Simulation summary

monoclinic Al$_{6}$SbAs$_{4}$P [Cm, No. 8] / PBEsol / ΔH$_{f}$ -0.39 eV/atom
tetragonal Zr$_{2}$MoWTe$_{16}$ [I422, No. 97] / PBE (remark: doubtful: it includes the strain energy of another functional's geometry) / ΔH$_{f}$ -0.29 eV/atom
monoclinic Bi$_{4}$SeS$_{5}$ [P2$_{1}$/m, No. 11] / PET-OMat-S (machine-learned potential) / ΔH$_{f}$ -0.34 eV/atom
cubic ReSTe [F$\bar{4}$3m, No. 216] / RPBE (remark: doubtful: it includes the strain energy of another functional's geometry) / ΔH$_{f}$ -0.27 eV/atom
monoclinic HfSnS$_{4}$ [C2/m, No. 12] / PET-OMat-S (machine-learned potential) (remark: doubtful: it includes the strain energy of another functional's geometry) / ΔH$_{f}$ -0.92 eV/atom
Na2Sr6BiSbO12 [R-3] / PBE+D4 / ΔH$_{f}$ -2.33 eV/atom
InAl3O6 [R3] / r²SCAN (remark: doubtful: it includes the strain energy of another functional's geometry) / ΔH$_{f}$ -2.94 eV/atom
monoclinic Cs$_{4}$Hg$_{2}$TeS$_{3}$ [Pm, No. 6] / PET-MAD-S 1.6 (machine-learned potential) / ΔH$_{f}$ -1.02 eV/atom
Sn2Mo2S7Se [P3m1] / PBE+D3(BJ) / ΔH$_{f}$ -0.48 eV/atom
TiNiSi4 [R-3m] / PBEsol / ΔH$_{f}$ -0.43 eV/atom
orthorhombic W$_{2}$MoSi$_{6}$ [Fmmm, No. 69] / PBEsol (remark: doubtful: it includes the strain energy of another functional's geometry) / ΔH$_{f}$ -0.49 eV/atom
monoclinic InAlTe$_{3}$ [Cm, No. 8], freestanding sheet, layer number N = 1 / LDA (remark: doubtful: it includes the strain energy of another functional's geometry) / ΔH$_{f}$ -0.24 eV/atom
tetragonal Zr$_{2}$Si (dizirconium silicide) [I4/mcm, No. 140] / LDA (remark: doubtful: it includes the strain energy of another functional's geometry) / ΔH$_{f}$ -0.85 eV/atom; vs measured: formation enthalpy -210 kJ/mol (298 K)
cubic RbKZn$_{2}$F$_{6}$ [Fm$\bar{3}$m, No. 225] / PBE / ΔH$_{f}$ -2.54 eV/atom
trigonal Ba$_{2}$SrZr$_{3}$O$_{9}$ [P$\bar{3}$m1, No. 164] / AM05 (remark: doubtful: it includes the strain energy of another functional's geometry) / ΔH$_{f}$ -3.24 eV/atom
hexagonal MoPBr [P6$_{3}$mc, No. 186] / PET-MAD-S 1.6+D3(BJ) (machine-learned potential) / ΔH$_{f}$ -0.36 eV/atom
α-tungsten monoboride / SevenNet-0 (machine-learned potential) / ΔH$_{f}$ -0.47 eV/atom; vs measured: formation enthalpy -66.1 kJ/mol (tetragonal, 298 K)
monoclinic TiSnS$_{2}$Se$_{2}$ [C2/m, No. 12] / PBE+D3(BJ) / ΔH$_{f}$ -0.77 eV/atom
Ge2TiSiN4O2 [P1] / LAK (remark: doubtful: it includes the strain energy of another functional's geometry) / ΔH$_{f}$ -1.32 eV/atom
hexagonal Pt$_{2}$B [P6$_{3}$/mmc, No. 194] / PBE / ΔH$_{f}$ -0.17 eV/atom
rhombohedral InAlO$_{3}$ [R32, No. 155] / r²SCAN+D3(BJ) / ΔH$_{f}$ -2.52 eV/atom
Al$_{6}$Te$_{3}$SeS$_{2}$, freestanding sheet / MACE-MPA-0 (machine-learned potential) / ΔH$_{f}$ -0.56 eV/atom
monoclinic SnGeSi$_{2}$O$_{8}$ [C2, No. 5] / LDA / ΔH$_{f}$ -2.31 eV/atom
orthorhombic Hf$_{4}$CN$_{3}$ [Cmmm, No. 65] / PBE+SOC (remark: doubtful: it includes the strain energy of another functional's geometry) / ΔH$_{f}$ -1.53 eV/atom
rhombohedral Cd$_{2}$Zn$_{2}$TeSe$_{3}$ [R3m, No. 160] / MACE-MPA-0+D3(BJ) (machine-learned potential) / ΔH$_{f}$ -0.51 eV/atom
rhombohedral YScO$_{3}$ (yttrium scandate) [R3c, No. 161] / PBEsol / ΔH$_{f}$ -3.65 eV/atom
stishovite (SiO2) [P42/mnm] / LDA (remark: doubtful: it includes the strain energy of another functional's geometry) / ΔH$_{f}$ -3.06 eV/atom; vs measured: formation enthalpy -874.4 kJ/mol (stishovite, 298 K)
Ge₃SSeTe [P3m1], 2D slab, 1L / rev-vdW-DF2 / ΔH$_{f}$ -0.10 eV/atom
GaAl3As2SbP [Pm] / PBE+D3 / ΔH$_{f}$ -0.39 eV/atom
monoclinic Mo$_{2}$SSe$_{2}$Te [P2$_{1}$/m, No. 11], freestanding sheet, layer number N = 1 / PBE+D3(BJ) / ΔH$_{f}$ -0.55 eV/atom
orthorhombic Ti$_{3}$CoPt$_{2}$GeSi$_{2}$ [Amm2, No. 38] / LDA (remark: doubtful: it includes the strain energy of another functional's geometry) / ΔH$_{f}$ -0.90 eV/atom
trigonal Sn$_{2}$GeSi [P3m1, No. 156] / PET-OMat-S (machine-learned potential) / ΔH$_{f}$ 0.13 eV/atom